Computed values

bismuth oxytelluride (I4/mmm), Sb_{Bi}, 5.56% Sb by hybrid DFT (HSE06) -> a-axis length 3.962 angstrom, lattice parameter c 12.93 angstrom, mean dopant–neighbour distance over the 4 closest atoms 2.112 angstrom, relative change in volume per atom 1.097 %